Calculated properties

Task: estimate the the RPA on the bulk modulus (on r2SCAN's orbitals) result for Hf4BN3 [Pm-3m, cubic].
Answer: bulk modulus K calculated within the RPA 257 GPa